DFT results

When adsorbed Mo cluster of size n = 5 on Ag(111) is calculated with r²SCAN+rVV10 (remark: this method missed its lab check; reactions weren't searched for, so a lower one may exist), the energy of the configuration with broken surface bonds relative to the lowest-energy intact one is -1.30 eV.
We ran PBE0-D3(BJ)/SMD//B3LYP-D4 on the aqueous cleavage of the Ge-O bond of GeH2(GeH3)-OH (a cluster model of germanium) by F⁻ (3 further explicit waters, etchant at 1 mol/L, associative path) (remark: this method missed its lab check; no saddle was found, so a constrained structure stands in for it) and found that its G(TS1) − G(separated reactants) for Ge–F formation at 25 °C is 66.8 kJ mol⁻¹ and its ΔG_TS2 relative to the free reactants (Ge-O breaking, T = 25 °C) is 78.5 kJ mol⁻¹.
When solid Mo(C11H19N2)3(NMe2) (C11H19N2 has SMILES CC(C)(C)c1cc(C(C)(C)C)[n-]n1) (disordered molecular crystal modeled as ordered, space group P-1, 2 formula units in the primitive cell) is calculated with rev-vdW-DF2, the crystal density is 1.211 g/cm3.
We ran HSE06 on a zinc-on-gallium antisite defect (Zn_{Ga}) in monoclinic InGaZnO4 (space group P2/m, monoclinic) (Ga and Zn ordered in rows, charge +1, spin 1, about Cs symmetry, nucleus: Zn with 4 O at 1.94 to 1.99 Å, 2.47 Å from the atom with the most spin, mean of 2 alike) and found that its site spin magnetisation (Voronoi-cell integration) is 0.014 electrons, its site-projected net spin of s character (PAW sphere) is -0.006 electrons, its integrated p spin density inside the atomic PAW sphere is -0.007 electrons and its Nd↑ − Nd↓ in the atom's PAW sphere is 0.028 electrons.
We ran r²SCAN+rVV10 on a zero-bias junction of FE Hf0.5Zr0.5O2(001) (Pca2_1) with Ti-terminated TiN(111) on both sides (8 cation planes thick, ordered alloy, rock-salt TiN strained to fit the film, abrupt single-domain model, polarization counted from cubic fluorite, polarized from bottom to top, with one O vacancy between cation planes 1 and 2 from the bottom, on a site that is fourfold in the bulk, one per 79 Å², neutral cell, planes counted from the interface that the polarization points away from) (remark: not checked against measurements; the film became distorted at an interface) and found that its g(EF) for cation layer 1 is 0.23 per eV per cation, its g(EF) for cation layer 2 is 0.022 per eV per cation, its g(EF) for cation layer 3 is 0.0027 per eV per cation, its g(EF) for cation layer 4 is 0.00041 per eV per cation, its g(EF) for cation layer 5 is 0.0013 per eV per cation and its g(EF) for cation layer 6 is 0.016 per eV per cation.
We ran r²SCAN on HSE06 geometries on interstitial oxygen complexed with a substitutional platinum dopant (O_{i}–Pt_{Si}) in diamond cubic Si (space group Fd-3m, cubic) (charge +1, spin 1/2, about Cs symmetry, nucleus: Si with 4 Si at 2.35 to 2.37 Å, 4.01 Å from the atom with the most spin, mean of 2 alike) (remark: probably depends on the cell's size) and found that its site spin magnetisation (Voronoi-cell integration) is 0.029 electrons.
We ran r²SCAN on S substituting for Al at the coincidence interface of NiAl(110) with bcc Ta(110) (one impurity atom per 0.70 nm², near-coincidence match of 2:3 surface cells, in-plane rotation 0°, misfit accommodated by straining the tantalum 0.1% and 0.1%) (remark: not checked against measurements; an idealized interface, with no sites tried inside the Ta; the solute relaxes over 1 Å off that site) and found that its ΔE_seg for the lowest-energy segregation site, bulk NiAl substitutional reference (negative = attractive) is -1.79 eV.
When a substitutional zirconium impurity at the hafnium site (Zr_{Hf}) in baddeleyite-type HfO2 (neutral, 1e20 defects/cm³, axes a < b < c) is calculated with PBEsol (partly with r²SCAN force constants) + T-matrix and Boltzmann transport (remark: the same calculation in r2SCAN missed its lab check; the host's anharmonic force constants fit less well than usual), the lattice contribution to the thermal conductivity parallel to a at 300 K is 12.6 W/m-K, the phonon thermal conductivity in the b direction at 300 K is 14.5 W/m-K and the lattice thermal conductivity perpendicular to the ab plane at 300 K is 10.9 W/m-K.
We ran RPBE//rev-vdW-DF2 on TiH(NH) adsorbed on N/Ti-terminated TiN(100) (remark: the same calculation in rev-vdW-DF2 missed its lab check) and found that its formation energy relative to Ti(s), NH3(g) and H2(g) is 0.40 eV.
When the removal of one surface atom as GaF3(g) on rearranged form of bare β-Ga2O3(010), after adsorbing 2.9 HF per nm² (1.37 nm² cell) is calculated with rev-vdW-DF2//r²SCAN+rVV10 (remark: not checked against measurements; a rebuilt layer, which a real surface needn't reach; an upper bound), the minimum removal energy over the sites sampled, any ligands coming from the surface is 4.80 eV.
We ran HSE06 on Se on O's site in α-quartz SiO2 (space group P3221) (charge -1, spin 1/2, about C1 symmetry, nucleus: O with 2 Si at 1.60 to 1.62 Å, 4.09 Å from the atom with the most spin) (remark: this charge is never the stable one) and found that its isotropic ¹⁷O hyperfine constant A_iso is -7.16 MHz, its b(¹⁷O) in A∥ = a + 2b is -0.57 MHz, its nuclear quadrupole coupling constant of ¹⁷O is -5.03 MHz, its EFG asymmetry parameter η is 0.39, its site spin magnetisation (Voronoi-cell integration) is 0.005 electrons and its site-projected net spin of s character (PAW sphere) is 0.001 electrons.
We ran r²SCAN ΔSCF on r²SCAN+rVV10 geometries on a Cl atom (in Cl3W; bonded to W, and to Ru of the surface; one of 2 alike) of reacted WCl5 (split into Cl3W (on Ru) and 2 × Cl (on Ru)) on clean Ru(0001) (at a coverage of 0.99/nm²) (remark: not checked against measurements; other products may be lower) and found that its Cl 2p3/2 binding energy plus the adsorbate-free surface's work function minus the 2p3/2 binding energy of Cl bonded to H in gaseous HCl is -3.72 eV, its initial-state contribution to the Cl 2p3/2 core-level shift relative to Cl bonded to H in gas-phase HCl, with the work function of the adsorbate-free surface added is 0.62 eV and its screening term in ΔEB(Cl 2p3/2) relative to H-bound Cl in HCl(g), with the adsorbate-free work function φ added to the Fermi-referenced EB is -4.34 eV.
When the gas-phase reaction MgCp2(SMe2) → MgCp2 + Me2S is calculated with r²SCAN-D4//PBE0-D3(BJ) (remark: not checked against measurements), the BDE at 298 K is 14.5 kJ mol⁻¹.
When interstitial carbon (C_{i}) in wurtzite AlN (q = -2, w/o free-carrier scattering, directional avg.) is calculated with PBEsol (partly with r²SCAN force constants) + T-matrix and Boltzmann transport (remark: the same calculation in r2SCAN missed its lab check on dopants that give free carriers; the defect's scattering is probably a little low; from a small supercell, whose images affect the defect strongly), the defect concentration at which κ_latt(300 K) is 10% below its defect-free value is 4.4e+18 cm⁻³ and the defect concentration at which κ_latt(300 K) is 50% below its defect-free value is 5.8e+19 cm⁻³.
We ran B3LYP-D4/C-PCM with no outer waters on [Hf(C2O4)(OH)2(H2O)3](aq) (pentagonal bipyramidal, singlet, ligand bound by 2 carboxyl O; ligand, in any protonation state: oxalate) and found that its distance from the most positive H to its bonded O atom is 0.972 angstrom, its zero-point energy correction is 326.5 kJ mol⁻¹ and its CN(Hf) is 7.
When the reaction SiH3Cl(g) → SiH3* + Cl* (dissociative adsorption; SiH3 goes to the Ge atom and Cl to the Si atom) at the two atoms of one dimer (bare Si and bare Ge) on Si(001)-(2×1) with all other surface sites capped by H (2.36 nm² slab cell) is calculated with r²SCAN+rVV10 (remark: not checked against measurements), the adsorption energy prior to reaction, negative for binding is -0.43 eV and the energy of the product relative to the separated reactants is -2.19 eV.
We ran LAK on tetragonal LaPd2Al2 (space group P4/nmm, tetragonal) (DFT-r2SCAN optimised crystal structure) and found that its mean Fermi velocity vF is 4.96 ×10⁵ m/s.
When an unsupported 8-cation-layer (011) slab cleaved from ferroelectric o-ZrO2 (Pca21) (polar c axis, Cl⁻ adsorption on the positive face and H⁺ adsorption on the negative face, 1 of each per 38 Å² surface cell) is calculated with r²SCAN on r²SCAN+rVV10 geometries (remark: not checked against measurements; rough, as the bare film leaves this phase), the adsorption energy ΔE_ads of HCl on the bare slab, normalized per pair of surface charges added (negative if stabilizing) is -1.208 eV.
We ran r²SCAN with HSE06 band edges on a substitutional cobalt impurity at the silicon site (Co_{Si}) in orthorhombic Si2ON2 (space group Cmc21, orthorhombic) (optimal growth conditions for doping, Co at 0 eV and Si at -1.69 eV on a chemical-potential scale where the pure elements are 0) (remark: an unsure finite-size correction; not checked against measurements) and found that its defect formation energy at the valence band maximum (q = -3) is 17.41 eV and its defect formation energy at the valence band maximum (q = -4) is 24.10 eV.
When a shorted thin-film capacitor of wurtzite-structured Al0.75Y0.25N(0001) with N-terminated TaN(111) as top and bottom electrodes (film thickness 8 cation planes, less abundant cation ordered in zigzag chains, rock-salt-structured TaN strained in-plane to match the film, atomically sharp interfaces, single-domain state) is calculated with PBEsol with a finer k-mesh on r²SCAN+rVV10 geometries (remark: the same calculation in HSE06 missed its lab check; the electrode is strained by up to 7.8%; an electrode reconstructed), the Φn (P pointing away from the interface) is 0.84 eV, the Schottky barrier for electrons ΦBn (P toward the contact) is 1.09 eV, the hole barrier height for polarization directed away from the interface is 1.85 eV and the EF − EV at the interface that the polarisation points towards is 1.60 eV.
When an O atom (neighbours Ga at 1.83 Å (which has 4 O), In at 2.24 Å (6 O), In at 2.24 Å (6 O)) in amorphous indium gallium zinc oxide with an atomic ratio of In:Ga:Zn = 2:2:1 (undefected host, quenched structure no. 2, broadening width 1 eV, energies corrected to reproduce the experimental peak in ZnO) is calculated with r²SCAN with a full core hole (remark: not checked against measurements; a learned potential made the glass), the maximum cross-section σ_max of the 1st of 3 O K-edge absorption peaks is 1.33 Mb, the σ_abs at O K-edge peak 2 of 3 is 0.73 Mb and the O K-edge XAS peak height (absolute cross section, 3rd of 3 peaks) is 0.34 Mb.
We ran r²SCAN on orthorhombic ZrAu3 (space group Pmmn, orthorhombic) (a < b setting) (remark: not checked against measurements) and found that its open-sheet share of the Fermi surface area is 95 % and its Se,closed/SFS (area ratio, closed electron pockets to total Fermi surface) is 5 %.
When a Ga atom (bonded to 4 O; 3.08 Å from the defect) at an O vacancy (charge 0; the missing O was bonded to 1 In and 2 Ga; nearest metals Ga at 1.6 Å, In at 2.2 Å, Ga at 3.1 Å, Ga at 3.7 Å and In at 3.8 Å) in amorphous InGaO_x (In/Ga = 1/1) is calculated with r²SCAN (remark: not checked against measurements; a learned potential made the glass; with the core hole its sign may differ), the initial-state Ga 1s core-level binding energy shift relative to the Ga average in the defect-free film is 0.17 eV and the Ga 1s binding energy shift in the initial-state approximation, relative to the same atom without the defect is 0.34 eV.
We ran DD-PBE0 on HSE06 geometries on a substitutional lithium impurity at the gallium site (Li_{Ga}) in wurtzite GaN (space group P63mc, hexagonal) (charge -1, spin 1/2, about C3v symmetry, nucleus: Ga with 4 N at 1.93 to 1.96 Å, 1.94 Å from the atom with the most spin, mean of 3 alike) and found that its ⁶⁹Ga quadrupole coupling constant is 15.3 MHz and its site spin magnetisation (Voronoi-cell integration) is -0.005 electrons.
We ran PBE0-D3(BJ)//ωB97X-D3(BJ) on the gas-phase dissociative ionization e⁻ + InMe2(OAc) → InMe2 + OAc⁺ (rearranged) + 2 e⁻ (remark: not checked against measurements) and found that its thermochemical threshold at 0 K is 12.22 eV.
We ran HISS on a single N-for-O substitution in an amorphous oxide with cation composition In:Ga:Zn = 1:4:1 (on a threefold-coordinated O site with Ga (1.87, 2.10 Å) and In (2.18 Å) neighbors in the pristine host) (remark: a learned potential made the glass; not checked against measurements, and a related check on crystals missed; one site in one model) and found that its (+/-) CTL below the CBM is 1.25 eV and its (+/-) CTL above the VBM is 2.56 eV.
When gaseous Ti(C5Me5)(OMe)3 (name: trimethoxo(pentamethylcyclopentadienyl)titanium) is calculated with binary-encounter-Bethe (BEB) theory on Hartree-Fock orbitals with an ωB97M-V threshold (remark: not checked against measurements; Hartree-Fock's electronic state may differ from DFT's), the Maxwellian electron-impact ionization rate coefficient at Te = 2 eV is 1.2e-15 m³/s, the Maxwellian electron-impact ionization rate coefficient at Te = 3 eV is 8.1e-15 m³/s, the Maxwellian electron-impact ionization rate coefficient at Te = 5 eV is 4.8e-14 m³/s and the Maxwellian electron-impact ionization rate coefficient at Te = 10 eV is 2.5e-13 m³/s.
We ran r²SCAN on wurtzite ZnO with 4.17% of the anions replaced by S (unstrained single-domain Zn48O46S2 supercell) (remark: not checked against measurements) and found that its elastic tensor component C11 is 204 GPa, its elastic tensor component C12 is 123 GPa, its elastic tensor component C13 is 108 GPa, its elastic tensor component C33 is 218 GPa and its elastic tensor component C44 is 38 GPa.
We ran PBEsol on r²SCAN+rVV10 geometries on rutile TiO2 codoped with 1 In_Ti and 1 Ta_Ti per 8 f.u. (space group P1, lowest-energy configuration sampled, fully relaxed at zero pressure, a ≤ b in the parent rutile frame) (remark: not checked against measurements; functionals give different space groups) and found that its a-axis Born effective charge averaged over the Ti atoms is 5.96 e, its average Born effective charge of Ti along the b axis is 5.97 e, its avg. Ti Born effective charge (BEC, cc component) is 7.08 e, its a-axis Born effective charge averaged over the In atoms is 3.75 e, its average Born effective charge of In along the b axis is 3.74 e and its avg. In Born effective charge (BEC, cc component) is 4.33 e.
When a surface In atom (bonded to 5 O, and to O of the adsorbate; 0.9 Å below the adsorbate-free surface's top heavy atom; one of 2 alike) beside reacted acetylacetone (enol) (split into C5H7O2 (on In) and H (on O)) on clean bixbyite In2O3(111) surface (at a coverage of 0.56/nm²) is calculated with PBEsol ΔSCF on r²SCAN+rVV10 geometries (remark: other products may be lower), the In 3d5/2 CLS relative to the substrate component is 0.14 eV.
We ran ωB97M-V/SMD//B3LYP-D4 on the aqueous oxidation of the Si-H bond of Si(SiH3)(PH2)(OH)-H (a cluster model of silicon with phosphorus) by HO2⁻ (3 additional explicit water molecules, 1 M etchant, stepwise oxidation) (remark: this method missed its lab check; probably too high, as this functional overestimates saddles with a long O-O bond) and found that its ΔG(25 °C) for separated reactants → TS2 (Si–H and O–O cleavage with H–O formation and H transfer) is 50.9 kJ mol⁻¹.
When adsorbed layer of N atoms on Al-terminated Al3Ti(110) (simulation cell of 1.4 nm² in the surface plane) is calculated with rev-vdW-DF2 (remark: not checked against measurements; the surface itself rearranges; lies above a mixture of thinner and denser layers in rev-vdW-DF2), the mean energy of formation per adsorbate from N2(g) at 6.4 per nm² is -1.41 eV and the mean energy of formation per adsorbate from N2(g) at 8.6 per nm² is -1.50 eV.